We ran r2SCAN+rVV10 on Hf0.5Zr0.5O2:Ca (Pca2₁, 3.12% cation-site substitution, 1.56% of O sites vacant for charge balance) ((001) film, +1% epitaxial strain, one Zr16Hf15CaO63 SQS supercell) and found that its mean net Bader charge of Ca is 1.58 e, its mean net Bader charge of Hf is 2.73 e, its mean net Bader charge of Zr is 2.69 e and its mean net Bader charge of O is -1.36 e.

When the antipolar Pbca phase of ZrO2 with Ca substituted on 3.12% of the cation sites and 1.56% of the O sites vacant for charge compensation (in-plane cell vectors of the polar phase's (001) plane scaled by +1% biaxial strain, own orientation of lowest energy, one special quasi-random Zr31CaO63 cell) is calculated with r2SCAN+rVV10, the mean net Bader charge of Ca is 1.58 e, the mean net Bader charge of Zr is 2.69 e and the mean net Bader charge of O is -1.35 e.